Computed values

1. Al1 Ru4 Ta3 [R-3m, #166], (11-20)-oriented surface, slab thickness = 6.6 Å: r2SCAN surface energy 2.43 J m-2